* ZrGa12 (Fm-3m): SevenNet-0 (machine-learned potential) cell volume per atom 23 Å³ per atom
* Na$_5$AgAs$_2$S$_8$ (Pm, no. 6), -1.5% strain applied along the [010] axis: r2SCAN meta-GGA a-axis lattice constant 6.855 angstrom, length of lattice vector b 7.975 angstrom, lattice constant c 7.475 angstrom, density ρ 2.557 g/cm3, nearest-neighbor distance averaged over all atoms 2.361 angstrom, shortest Na nearest-neighbour distance 2.669 angstrom